Calculated properties

r2SCAN-L gives Zr3SSe3Te2 (P3m1) (remark: doubtful: it includes the strain energy of another functional's geometry) a heat of formation of -1.37 eV per atom.